DFT results

When one impact of a neutral 15 eV Ar atom on initially clean buckled-dimer Si(100)-p(2×2) with 13.5 F atoms added per nm² (incident along the normal, aimed at a point 0.1 Å from the middle of the widest gap between the top atoms, on a line that passes 1.44 Å from F 0.5 Å below the top and 0.89 Å from Si 3.5 Å below the top, slab at 0 K, depths below the host's highest atom, negative above it) is calculated with r2SCAN molecular dynamics (remark: one trajectory, not a mean), the depth of the incident particle at 1.3 fs is -3.01 angstrom, the depth of the incident particle at 8.9 fs is -2.36 angstrom, the depth of the incident particle at 16.6 fs is -1.71 angstrom, the depth of the incident particle at 24.3 fs is -1.07 angstrom, the depth of the incident particle at 32.6 fs is -0.43 angstrom and the depth of the incident particle at 41.7 fs is 0.19 angstrom.